Computed values

* corundum-type vanadium(III) oxide: TM density of states within about 0.4 eV of the Fermi energy 0.587 states/eV per atom, spin polarisation near the Fermi level 75.67 %, largest local magnetic moment (spin contribution) 1.858 Bohr magnetons [observed: ordered moment = 1.2 μB (for V)]